α-cristobalite SiO2(101) with 4.9 single silanols per nm², band of the antisymmetric C-H stretch of CH3 bonded to N (the higher in wavenumber of 2 such; 3 modes per cell) at the reacting site after the step O-SiMe3* + ZrCp(NMe2)3 → O-Zr(C5H5)(NMe2)2* + SiMe3(NMe2) (earlier: SiMe3(NMe2) binds at O-H and loses NMe2 as HNMe2), 1.6 nm² cell
functional: rev-vdW-DF2
remark: not checked against measurements; the product may have lower forms
infrared intensity (per cell, field normal to the surface): 4.9 km/mol